Simulation summary

Formula; System; Theory; Remark; ¹¹⁵In isotropic hyperfine coupling constant [MHz]; ¹¹⁵In A-tensor principal value (smallest by absolute value) [MHz]; Principal ¹¹⁵In hyperfine coupling constant of intermediate magnitude [MHz]; Largest-magnitude eigenvalue of the In-115 hyperfine matrix [MHz]
a-In–Ga–Zn–O with cation ratio In:Ga:Zn = 3:1:2; "In atom (neighbours O at 2.11, 2.12, 2.16, 2.19, 2.21 and 2.24 Å; nearest metal In at 3.13 Å; 4.6 Å from the defect) at an O vacancy (charge +1; the missing O was bonded to 2 In and 1 Ga; nearest metals Ga at 1.7 Å, In at 2.2 Å, In at 2.4 Å, Ga at 3.2 Å and Zn at 3.4 Å)"; HSE06 on r2SCAN geometries; "not checked against measurements; a learned potential made the glass; it may ionize in a larger cell; this method's Ga and In couplings were 30 to 70% too small in two measured radicals; the isotropic part lacks core polarization; this form is never the stable one in HSE06"; 66.5; 62.2; 62.6; 74.7
amorphous In-Ga oxide (In:Ga = 1:5); "In atom (neighbours O at 2.07, 2.10, 2.11, 2.12 and 2.39 Å; nearest metal Ga at 3.08 Å; 6.15 Å from the defect) at an O vacancy holding one H (charge 0; as H on metal; the missing O was bonded to 3 Ga; nearest metals Ga at 1.8 Å, Ga at 2.0 Å, Ga at 2.7 Å, Ga at 3.1 Å and Ga at 3.4 Å)"; HSE06 on r2SCAN geometries; "not checked against measurements; a learned potential made the glass; this method's Ga and In couplings were 30 to 70% too small in two measured radicals; the isotropic part lacks core polarization; this form is never the stable one in HSE06"; 185; 181; 183; 191
amorphous InGaO_x (In/Ga = 1/1); "In atom (neighbours O at 2.12, 2.14, 2.22, 2.26, 2.29 and 2.40 Å; nearest metal In at 3.08 Å; 4.91 Å from the defect) at an O vacancy (charge +1; the missing O was bonded to 1 In and 2 Ga; nearest metals Ga at 1.7 Å, Ga at 1.8 Å, In at 2.5 Å, In at 3.5 Å and In at 3.8 Å)"; LAK on r2SCAN geometries; "not checked against measurements; a learned potential made the glass; the isotropic part lacks core polarization; this form is never the stable one in HSE06"; 129; 126; 126; 134
melt-quenched amorphous InGaZnO4 (quench rate 270 K/ps); "In atom (neighbours O at 2.05, 2.10, 2.10, 2.18 and 2.35 Å; H at 2.30 Å; nearest metal Zn at 3.15 Å; 2.3 Å from the defect) at interstitial H (charge 0; as H on metal; nearest metals Zn at 1.8 Å, Zn at 2.0 Å, In at 2.3 Å, Ga at 2.7 Å and Ga at 3.1 Å)"; LAK on r2SCAN geometries; "a learned potential made the glass; the isotropic part lacks core polarization; this form is never the stable one in HSE06"; -103; -100; -101; -108
amorphous InGaO_x (In/Ga = 1/2); "In atom (neighbours O at 2.04, 2.10, 2.17, 2.26, 2.37 and 2.41 Å; nearest metal Ga at 2.96 Å; 5.94 Å from the defect) at an O vacancy holding one H (charge 0; as H on metal; the missing O was bonded to 2 In and 1 Ga; nearest metals Ga at 1.8 Å, In at 2.2 Å, In at 2.3 Å, Ga at 3.0 Å and Ga at 3.4 Å)"; LAK on r2SCAN geometries; "not checked against measurements; a learned potential made the glass; the isotropic part lacks core polarization; this form is never the stable one in HSE06"; 52.0; 50.3; 50.5; 55.1
a-In–Ga–Zn–O with cation ratio In:Ga:Zn = 1:1:2; "In atom (neighbours O at 2.13, 2.14, 2.30, 2.33 and 2.35 Å; nearest metal Zn at 2.92 Å; 2.11 Å from the defect) with the most spin in its sphere at an O vacancy (charge +1; the missing O was bonded to 2 In and 2 Zn; nearest metals Zn at 2.0 Å, In at 2.1 Å, In at 2.3 Å, Zn at 2.4 Å and In at 3.2 Å)"; LAK on r2SCAN geometries; "not checked against measurements; a learned potential made the glass; the isotropic part lacks core polarization; this form is never the stable one in HSE06"; 2257; 2198; 2201; 2373
amorphous In-Ga-Zn oxide (In:Ga:Zn = 5:1:3); "In atom (neighbours O at 2.14, 2.18, 2.27, 2.28, 2.31 and 2.33 Å; nearest metal In at 3.15 Å; 4.12 Å from the defect) at an O vacancy (charge +1; the missing O was bonded to 4 In; nearest metals In at 2.0 Å, In at 2.0 Å, In at 2.3 Å, In at 3.6 Å and In at 3.7 Å)"; HSE06 on r2SCAN geometries; "not checked against measurements; a learned potential made the glass; it may ionize in a larger cell; this method's Ga and In couplings were 30 to 70% too small in two measured radicals; the isotropic part lacks core polarization; this form is never the stable one in HSE06"; 108; 107; 108; 109
amorphous InGaO_x (In/Ga = 2/1); "In atom (neighbours O at 2.09, 2.10, 2.10, 2.18 and 2.24 Å; nearest metal Ga at 3.06 Å; 2.33 Å from the defect) at an O vacancy (charge +1; the missing O was bonded to 3 In; nearest metals In at 1.9 Å, In at 2.1 Å, In at 2.3 Å, In at 3.4 Å and In at 3.4 Å)"; r²SCAN; "not checked against measurements; a learned potential made the glass; this method's Ga and In couplings were 30 to 70% too small in two measured radicals; the isotropic part lacks core polarization; this form is never the stable one in HSE06"; 80.9; 78.5; 79.2; 84.8
amorphous In-Ga-Zn oxide (In:Ga:Zn = 1:3:6); "In atom (neighbours O at 2.06, 2.08, 2.08, 2.18 and 2.22 Å; nearest metal Zn at 2.94 Å; 6.5 Å from the defect) at an O vacancy holding one H (charge 0; as H on metal; the missing O was bonded to 1 In and 2 Zn; nearest metals Zn at 1.8 Å, In at 2.2 Å, Zn at 2.5 Å, Zn at 2.8 Å and Zn at 3.0 Å)"; r²SCAN; "not checked against measurements; a learned potential made the glass; it may ionize in a larger cell; this method's Ga and In couplings were 30 to 70% too small in two measured radicals; the isotropic part lacks core polarization; this form is never the stable one in HSE06"; 118; 118; 118; 120
amorphous InZnO_x (In/Zn = 5/1); "In atom (neighbours O at 2.09, 2.11, 2.12, 2.15 and 2.17 Å; nearest metal In at 3.13 Å; 4.98 Å from the defect) at an O vacancy (charge +1; the missing O was bonded to 1 In and 2 Zn; nearest metals Zn at 1.8 Å, In at 2.0 Å, Zn at 2.3 Å, In at 3.1 Å and In at 3.6 Å)"; HSE06 on r2SCAN geometries; "not checked against measurements; a learned potential made the glass; it may ionize in a larger cell; this method's Ga and In couplings were 30 to 70% too small in two measured radicals; the isotropic part lacks core polarization; this form is never the stable one in HSE06"; 66.7; 63.9; 64.3; 71.9
a-In–Ga–Zn–O with cation ratio In:Ga:Zn = 2:3:1; "In atom (neighbours O at 2.07, 2.07, 2.16, 2.19 and 2.26 Å; nearest metal Ga at 3.02 Å; 2.3 Å from the defect) at an O vacancy (charge +1; the missing O was bonded to 1 In and 2 Ga; nearest metals Ga at 1.8 Å, In at 2.3 Å, Ga at 2.6 Å, Ga at 3.4 Å and Ga at 3.8 Å)"; HSE06 on r2SCAN geometries; "not checked against measurements; a learned potential made the glass; this method's Ga and In couplings were 30 to 70% too small in two measured radicals; the isotropic part lacks core polarization; this form is never the stable one in HSE06"; 391; 378; 379; 416
amorphous In-Ga-Zn oxide (In:Ga:Zn = 5:1:6); "In atom (neighbours O at 2.10, 2.13, 2.15, 2.17 and 2.20 Å; nearest metal In at 3.09 Å; 4.79 Å from the defect) at an O vacancy (charge +1; the missing O was bonded to 1 In and 3 Zn; nearest metals In at 1.6 Å, Zn at 2.0 Å, Zn at 2.2 Å, Zn at 2.6 Å and Zn at 3.0 Å)"; LAK on r2SCAN geometries; "not checked against measurements; a learned potential made the glass; the isotropic part lacks core polarization; this form is never the stable one in HSE06"; 42.3; 39.9; 40.6; 46.5